DFT results

Within HISS, the (11-20) surface of Sc4C2F [R-3m] (6.6 Å film) is found to have a calculated bandgap of 0.00 eV.
The (10-10) facet of MnCo [#164] (8.5 Å film) was studied in DFT-PBEsol (remark: doubtful), where its calculated bandgap equals 0.00 eV.
Within HSE06+D3(BJ), an atomically thin sheet of CaSn2S5 [#59] (3 layers) is found to have a calculated bandgap of 2.28 eV.
The (001) facet of In4Bi [#12] (16.5 Å film) was studied in DFT-HSE06, where its calculated bandgap equals 0.00 eV.
Within DFT-PBEsol, ZrTi3N4 [Pmmm] is found to have a calculated bandgap of 0.00 eV.
Within DFT-HSE06, the (100) facet of Lu2Au2Sn [#136] (11.6 Å film) is found to have a calculated bandgap of 0.00 eV.
A thin film exposing the (10-10) face of LaScPd2Ga2 (about 12 Å thick) was studied in DFT-HSE06, where its calculated bandgap equals 0.00 eV.
The (110) facet of Mg3RhCu2 [#123] (11.1 Å film) was studied in DFT-HSE06, where its calculated bandgap equals 0.00 eV.
The (001) facet of Pt2Pd4In [#12] (12.5 Å film) was studied in DFT-PBEsol, where its calculated bandgap equals 0.00 eV.
Within DFT-HSE06, ordered Ga0.6Al0.4P [#5] is found to have a calculated bandgap of 2.29 eV.
The (110) surface of RaPo [Fm-3m] (12.9 Å film) was studied in DFT-HSE06, where its calculated bandgap equals 1.47 eV.
Within DFT-HSE06, Tl4Cr2F2I5Cl [C2/m] (remark: doubtful) is found to have a calculated bandgap of 1.60 eV.
The (010) facet of ScInAlN3 [#15] (14.0 Å film) was studied in TPSS, where its calculated bandgap equals 0.00 eV.
A sheet of HfZrTiS6 [Cm] (1 layer) was studied in r2SCAN+rVV10, where its calculated bandgap equals 0.91 eV.
The (110) facet of TiNb2Sn [#216] (9.3 Å film) was studied in vdW-DF3-opt2, where its calculated bandgap equals 0.00 eV.
Within HSE06+D3(BJ), an atomically thin sheet of In3Ga5Se4S4 [#6] (2 layers) is found to have a calculated bandgap of 2.23 eV.
The (11-20) facet of Mo3Ru5 [#187] (6.8 Å film) was studied in HISS, where its calculated bandgap equals 0.00 eV.
Sc3Cu [#71] was studied in DFT-HSE06, where its calculated bandgap equals 0.00 eV.
Within DFT-HSE06, the (001) facet of BaLa2SnO6 [#14] (13.1 Å film) is found to have a calculated bandgap of 3.69 eV.
The (100) facet of ScCo4Sn2Ge4 [#121] (9.7 Å film) was studied in HSEsol, where its calculated bandgap equals 0.00 eV.
Within DFT-HSE06, the (001) facet of TiTa2Ge6 [#21] (13.5 Å film) is found to have a calculated bandgap of 0.00 eV.
Within DFT (LDA), the (010) facet of PbCd3Se2Te2 [#38] (10.1 Å film) is found to have a calculated bandgap of 1.38 eV.
Na2PtTe2 [Cmc21] was studied in DFT-HSE06, where its calculated bandgap equals 1.44 eV.
Measurements on TiCo (Pm-3m) find a band gap of 0 eV (a metal, no gap). TiCo [#63] was studied in HSEsol, where its calculated bandgap equals 0.00 eV.